First-principles data

## Sr2Ca2As2O (I4/mmm)
r²SCAN+rVV10 results
shear modulus of elasticity: 44 GPa
Young modulus: 106 GPa

## TiMoRe2 (Fm-3m)
r2SCAN results
shear modulus of elasticity: 146 GPa
Young modulus: 376 GPa